1. tetragonal Cs2MoOBr5 (space group I4mm), S-on-O substitution, substituted fraction x = 1/4: DFT-LDA net spin moment of the cell 4 μB, largest spin moment on one atom 0.994 μB
2. monoclinic Li4Pb2SnGeS4Se4 (space group P2): DFT (PBEsol) formation energy -0.77 eV/atom
3. monoclinic CsTl2H3F6 (space group C2/m): HSE06 hybrid DFT (remark: doubtful: it includes the strain energy of another functional's geometry) energy of mixing from CsHF2 and TlHF2 in the R-3m structure 0.080 meV/atom
4. α-yttrium, substitutional Ta, substituted fraction x = 1/36: r2SCAN meta-GGA lattice constant a 3.653 Å, lattice constant c 5.669 Å, mean distance from the doped site to its 12 nearest neighbours 3.457 Å, change in volume per atom -2.022 %
5. orthorhombic SrCaSe3S (space group Aem2): HSE06 hybrid DFT calculated band gap 1.53 eV
6. orthorhombic La5Pd2Al (space group Fmmm), Sn-on-Al substitution, substituted fraction x = 1/4: HSE06 hybrid DFT density of states within about 0.4 eV of the Fermi level 0.863 states/eV per atom
7. orthorhombic Sc2BiSbO8 (100) (space group Cmmm), thickness t = 10.0 Å: DFT (PBEsol) surface energy 1.57 J/m2
8. orthorhombic KBa2BiO5 (space group Immm), P-on-O substitution (next to 1 Bi), substituted fraction x = 1/20: r2SCAN+D3(BJ)-ATM substitution energy 4.72 eV
9. orthorhombic ordered Sc7Hf0.5Ti0.5 (space group Amm2), neutral C interstitial defect, 32-site supercell: DFT (PBEsol) density of states within about 0.4 eV of the Fermi level 1.545 states/eV per atom
10. tetragonal Ca2AuZn4Si3 (space group P-4m2), neutral Au self-interstitial, 30-site supercell: DFT (PBEsol) density of states within about 0.4 eV of the Fermi level 0.224 states/eV per atom
11. hexagonal cesium nickel tribromide (CsNiBr3) (space group P6_3/mmc), neutral vacant Ni site, 30-site supercell: r2SCAN meta-GGA calculated widest gap near the Fermi level 1.405 eV, calculated gap between filled and empty levels 0.000 eV
12. rhombohedral Mg4RhAu2Ag (space group R-3m), Ca-on-Mg substitution (next to 3 Ag, 4 Au, 6 Mg and 1 Rh), substituted fraction x = 1/16: PET-OMAD-S (machine-learned potential) substitution energy 0.31 eV
13. monoclinic Rb2AuCuTe2 (010) (space group C2/m), thickness t = 8.1 Å: HSE06 hybrid DFT electron affinity 2.84 eV
14. Mn4FePtNi4 (space group P4mm), (110) surface, 6.1 Å film: HSE06 hybrid DFT calculated band gap 0.00 eV
15. tetragonal PdNi3 (110) (space group P4/mmm), thickness t = 3.6 Å: mBEEF work function 4.87 eV
16. rhombohedral AgBr3 (11-20) (space group R-3m), thickness t = 6.3 Å: HSE06 hybrid DFT calculated band gap 2.04 eV
17. hexagonal Sr6RhGa2 (space group P-62m): BEEF-vdW calculated band gap 0.00 eV
18. triclinic Zn5CdB2P2O14 (space group P1): DFT (PBEsol) formation energy -1.96 eV/atom
19. rhombohedral Sc4Pt2CuZn (space group R-3m): r2SCAN meta-GGA volume 17.6 Å³/atom
20. trigonal Mg2NiO3 (11-20) (space group P-3m1), thickness t = 8.9 Å: HSE06 hybrid DFT surface energy 2.27 J/m2
21. tetragonal Mg2SnSiP4 (100) (space group I-4), thickness t = 8.7 Å: DFT (PBEsol) ionization energy 4.94 eV
22. Y8GeAs3Te4 (space group R-3m), S substituting for Te (site 1 of 2), 1 in 8: DFT-LDA density of states within about 0.4 eV of the Fermi level 0.331 states/eV per atom
23. tetragonal Ba2GeBi5 (space group I4mm), neutral vacant Bi site (5-fold site), 32-atom supercell, referenced to the pure elements: AM05 formation energy 0.81 eV
24. Hg2ZnSe3 (space group P3m1), (11-20) surface, 8.4 Å film: DFT (PBEsol) surface energy 0.21 J/m2